Calculated properties

Formula  Symmetry  Case  Method  Number of vacant Al sites left  Number of vacant As sites left  Number of atoms left out of place (interstitial, shifted or on another element's site)  Number of atoms that took a like atom's site  Final distance of the struck atom from its site [Å]
AlAs  F-43m  recoiling As atom, bonded to 4 Al, 144-atom cell at 0 K, kicked along [1 0.08 0.09], 55° from pointing at a bonded neighbour, on a line that passes 1.5 Å from the Al atom 4.5 Å ahead, one trajectory after a recoil of 14.3 eV  r²SCAN molecular dynamics  0.00  1  2  0.00  4.9